Simulation summary

When cleavage fracture on (0001) planes in hafnium(IV) selenide (P-3m1, trigonal) (1T structure) is calculated with r2SCAN+rVV10 (remark: this method missed its lab check; leaves out plastic flow and lattice trapping), the Griffith mode-I fracture toughness is 0.104 MPa m^0.5.